Calculated properties

According to HSE06 + spin-orbit coupling, Sc$_{2}$SnTe$_{4}$ (space group C2/m, No. 12) has a undoped Seebeck coefficient with scattering by density of states (300 K) of 123 μV/K, a undoped Seebeck coefficient with scattering by density of states (600 K) of 119 μV/K and a undoped Seebeck coefficient with scattering by density of states (900 K) of 110 μV/K.
According to r2SCAN and r2SCAN+rVV10, Zn$_{2}$SnSe$_{4}$ (space group I$\bar{4}$, No. 82) has a refractive indices for light polarised (across c) of 2.688 and a refractive indices for light polarised (along c) of 2.699.
According to r2SCAN, parawollastonite (CaSiO3) (space group P21/c) (at 600 K) has a lattice thermal conductivity of 2.7 W/(m K), an isotopically pure lattice thermal conductivity of 2.7 W/(m K), a lattice thermal conductivity in 100 nm grains of 2.3 W/(m K), a lattice thermal diffusivity of 0.98 mm²/s, an isochoric heat capacity of 2.75 MJ/(m³ K) and a heat capacity weighted anharmonic linewidth percent of frequency of 4.2.
At the r2SCAN level, TaMnFeGe (space group F-43m) shows a rms displacement along one axis at 0 K (Ta) of 0.026 Å, a rms displacement along one axis at 0 K (Mn) of 0.035 Å, a rms displacement along one axis at 0 K (Fe) of 0.036 Å and a rms displacement along one axis at 0 K (Ge) of 0.035 Å.
At the r2SCAN+U level, Ag$_{3}$CrF$_{7}$ (space group Cm, No. 8) shows a mean phonon frequency of 224 cm-1, a Debye temperature of the mean phonon frequency of 430 K, a widest phonon gap of 31 cm-1, a zero point energy of 41.6 meV/atom and an isochoric specific heat at 298 K of 0.476 J/(g K).
According to HSE06 + spin-orbit coupling, n-type conduction in SrY$_{2}$Si$_{3}$O$_{10}$ (space group P$\bar{1}$, No. 2) has a Seebeck coefficient at 900 K (doping 1e+18 per cm³) of -542 μV/K, a Seebeck coefficient at 900 K (doping 1e+19 per cm³) of -345 μV/K and a Seebeck coefficient at 900 K (doping 1e+20 per cm³) of -161 μV/K.
At the r2SCAN level, Cu$_{2}$Sc$_{2}$Ge$_{4}$O$_{13}$ (space group P2$_{1}$/m, No. 11) shows an isochoric specific heat at 298 K of 0.533 J/(g K).
According to r2SCAN+rVV10, UBr2Cl2 (space group C2/m, no. 12) (remark: without LO-TO splitting) has a highest zone-center phonon frequency of 276 cm-1.
According to r2SCAN+rVV10, InGeTe$_{3}$ (space group R$\bar{3}$, No. 148) has a highest phonon frequency of 285 cm-1, a mean phonon frequency of 115 cm-1, a Debye temperature of the mean phonon frequency of 221 K, a widest phonon gap of 47 cm-1, a zero point energy of 21.4 meV/atom and an isochoric specific heat at 298 K of 0.211 J/(g K).
According to r2SCAN and r2SCAN+rVV10, BaGa$_{2}$As$_{2}$ (space group P2$_{1}$/c, No. 14) has an electronic permittivity of 11.5, an ionic permittivity of 7.89, a refractive index of 3.39, a birefringence of 0.455, a reflectance below the gap of 0.297 and an electronic polarisability of 23.6 Å³ per formula unit.
According to r2SCAN, AgIrAsO$_{6}$ (space group P$\bar{3}$1c, No. 163) has a vibrational free energy (50 K) of 68 meV/atom, a vibrational free energy (100 K) of 66 meV/atom, a vibrational free energy (200 K) of 56 meV/atom, a vibrational free energy (298 K) of 39 meV/atom, a vibrational free energy (600 K) of -49 meV/atom and a vibrational free energy (1000 K) of -220 meV/atom.
According to r2SCAN, Y2FeC4 (space group Ibam) has a mean on site force constant (Y) of 171 N/m, a mean on site force constant (Fe) of 326 N/m and a mean on site force constant (C) of 335 N/m.
At the r2SCAN level, LiH$_{2}$C$_{5}$O$_{4}$ (space group P$\bar{1}$, No. 2) shows a rms displacement at 298 K (Li, a) of 0.133 Å, a rms displacement at 298 K (Li, b) of 0.136 Å, a rms displacement at 298 K (Li, c) of 0.169 Å, a rms displacement at 298 K (H, a) of 0.187 Å, a rms displacement at 298 K (H, b) of 0.158 Å and a rms displacement at 298 K (H, c) of 0.215 Å.
According to r2SCAN + spin-orbit coupling, holes in LiCaAlN2 (space group P21/c) has a Seebeck coefficient at 300 K (doping 1e+18 per cm³) of 668 μV/K, a Seebeck coefficient at 300 K (doping 1e+19 per cm³) of 471 μV/K, a Seebeck coefficient at 300 K (doping 1e+20 per cm³) of 280 μV/K and a Seebeck coefficient at 300 K (doping 1e+21 per cm³) of 126 μV/K.
According to PBEsol + spin-orbit coupling, HgSb$_{2}$ (space group P$\bar{3}$m1, No. 164) has a plasma energy of 5.8 eV, a root mean square Fermi speed of 1.01 ×10⁶ m/s, a states of both spins at Fermi level of 0.36 per eV per atom, an electron phonon coupling lambda of 0.72, a transport electron phonon coupling of 0.70 and a phonon energy below which half of the transport coupling lies of 7.0 meV.
According to r2SCAN, BaAgF$_{5}$ (space group P$\bar{1}$, No. 2) has an electronic permittivity of 2.95, an ionic permittivity of 6.16, a refractive index of 1.72, a birefringence of 0.280, a reflectance below the gap of 0.070 and an electronic polarisability of 10.0 Å³ per formula unit.
According to r2SCAN+rVV10, Ba2ZnBiP (space group P21/m) (at 300 K) has a cubic forces at classical thermal displacements percent of harmonic of 22, a four phonon percent of heat carrying phonons scattering of 11 and a tunnelling percent of conductivity of 4.
At the HSE06 level, SrCu2SiS4 (space group I-42m) shows an electronic permittivity of 5.64, a refractive index of 2.37, a birefringence of 0.164, a reflectance below the gap of 0.166 and an electronic polarisability of 22.9 Å³ per formula unit.
At the r2SCAN + spin-orbit coupling level, Zn3N2 (space group Ia-3) (remark: The undoped crystal's own electrons and holes change the coefficient by 10 μV/K or more up to 10¹⁹ per cm³ at 300 K, up to 10²⁰ at 600 K and up to 10²⁰ at 900 K, and the second set's often at heavier doping and lower temperature too. Those values, of which some even have their sign reversed, hang on the gap, and on giving electrons and holes the same relaxation time. r2SCAN usually makes a gap too narrow. HSE06 gives these bands a gap of 0.93 eV) shows a undoped Seebeck coefficient (300 K) of -135 μV/K, a undoped Seebeck coefficient (600 K) of -90 μV/K and a undoped Seebeck coefficient (900 K) of -75 μV/K.
At the r2SCAN+U and HSE06 level, CaLaMnNbO$_{6}$ (space group Pc, No. 7) shows an elastic constant (C46) of 0.7 GPa.
At the HSE06 level, calcium monophosphide (space group P$\bar{6}$m2, No. 187) shows an electronic permittivity of 7.12, a refractive index of 2.67, a birefringence of 0.749, a reflectance below the gap of 0.207 and an electronic polarisability of 7.77 Å³ per formula unit.
According to r2SCAN+U, Ni$_{2}$CoTeO$_{6}$ (space group R3, No. 146) has a mean on site force constant (Ni) of 208 N/m, a mean on site force constant (Co) of 160 N/m, a mean on site force constant (Te) of 693 N/m and a mean on site force constant (O) of 225 N/m.
At the r2SCAN and HSE06 level, alpha-gadolinium pyrosilicate shows an electronic permittivity of 3.25, an ionic permittivity of 10.2, a refractive index of 1.80, a birefringence of 0.036, a reflectance below the gap of 0.082 and an electronic polarisability of 13.9 Å³ per formula unit.
At the r2SCAN level, CaCu5-type SrPt$_{5}$ shows an electron phonon coupling lambda of 0.33, a three lowest branches share of lambda of 31 %, a superconducting temperature of 0.00 K, a superconducting temperature anisotropic of 0.00 K, a Sommerfeld coefficient with phonon enhancement of 9.5 mJ/(K² mol of formula units) and a states of both spins at Fermi level of 0.51 per eV per atom.
According to HSE06, Ca(NH3)(H5BN)2 (space group P21/c) has an electronic permittivity of 2.56, a refractive index of 1.60, a birefringence of 0.017, a reflectance below the gap of 0.053 and an electronic polarisability of 12.7 Å³ per formula unit.
According to r2SCAN, SrIn2SnO6 (space group R-3) (at 300 K) has a median speed (heat carriers along the worst direction) of 1.8 km/s and a median lifetime (heat carriers along the worst direction) of 18 ps.
According to r2SCAN, V$_{3}$S (space group I$\bar{4}$2m, No. 121) has a phonon-limited resistivity at 300 K of 190 μΩ cm.
According to r2SCAN, InRh$_{5}$S$_{8}$ (space group F$\bar{4}$3m, No. 216) (T = 300 K) has a cubic forces at classical thermal displacements percent of harmonic of 17, a four phonon percent of heat carrying phonons scattering of 3 and a tunnelling percent of conductivity of 5.
According to r2SCAN+U, Ca$_{5}$Mn$_{4}$O$_{9}$ (space group Cm, No. 8) (T = 300 K) has a frequency below which heat is carried (50%) of 62 cm-1 and a frequency below which heat is carried (90%) of 238 cm-1.
According to r2SCAN, TlBS2 (space group R-3m) (at 600 K) has a median speed (heat carriers along the best direction) of 1.2 km/s and a median lifetime (heat carriers along the best direction) of 0.89 ps.
At the r2SCAN+rVV10 and r2SCAN level, La$_{2}$SnSe$_{4}$ (space group C2/m, No. 12) shows a strongest infrared line of 139 cm-1, a strongest infrared line's intensity of 587 km/mol, a total infrared intensity of 2818 km/mol and a highest polar longitudinal frequency of 216 cm-1.
At the r2SCAN+rVV10 level, ordered Cd$_{0.75}$Zn$_{0.25}$Se (space group P$\bar{4}$3m, No. 215) shows a highest phonon frequency of 221 cm-1, a highest longitudinal phonon frequency at gamma of 221 cm-1, a mean phonon frequency of 131 cm-1, a Debye temperature of the mean phonon frequency of 252 K, a widest phonon gap of 13 cm-1 and a zero point energy of 24.4 meV/atom.